{"formula": "low-density a-InGaZnO4 (ρ = 5.53 g/cm³)", "case": "Zn atom (bonded to 4 O; 2.41 Å from the defect) at interstitial H (charge -1; as H on metal; nearest metals In at 2.0 Å, In at 2.0 Å, Zn at 2.4 Å, Zn at 2.9 Å and In at 3.1 Å)", "xc": "LAK on r²SCAN geometries", "remark": "such values missed their lab check; a learned potential made the glass; usually not the lowest form at this charge", "⁶⁷Zn C_Q [MHz]": 22.9}
{"formula": "amorphous In-Ga-Zn oxide (In:Ga:Zn = 3:1:1)", "case": "Zn atom (bonded to 4 O; to 5 O without the defect; 2.43 Å from the defect) at an O vacancy (charge 0; the missing O was bonded to 1 In and 3 Zn; nearest metals In at 1.2 Å, Zn at 2.0 Å, Zn at 2.4 Å, Zn at 2.8 Å and Zn at 3.3 Å)", "xc": "r2SCAN", "remark": "such values missed their lab check; a learned potential made the glass", "⁶⁷Zn C_Q [MHz]": 24.5, "quadrupole asymmetry parameter η": 0.47}
{"formula": "a-Ga-Zn-O (cation ratio Ga:Zn = 1:1)", "case": "Zn atom (bonded to 4 O; 3.23 Å from the defect) at an O vacancy holding one H (charge +1; as H on metal; the missing O was bonded to 3 Ga; nearest metals Ga at 1.7 Å, Ga at 2.0 Å, Ga at 2.7 Å, Zn at 3.2 Å and Zn at 3.2 Å)", "xc": "r2SCAN", "remark": "such values missed their lab check; a learned potential made the glass", "⁶⁷Zn C_Q [MHz]": -26.7, "quadrupole asymmetry parameter η": 0.68}
{"formula": "a-In-Zn-O (cation ratio In:Zn = 1:3)", "case": "Zn atom (bonded to 4 O; 2.65 Å from the defect) at an O vacancy (charge +2; the missing O was bonded to 4 Zn; nearest metals Zn at 2.4 Å, Zn at 2.5 Å, Zn at 2.5 Å, Zn at 2.6 Å and Zn at 2.8 Å)", "xc": "HSE06 on r²SCAN geometries", "remark": "such values missed their lab check; a learned potential made the glass", "⁶⁷Zn C_Q [MHz]": 15.8}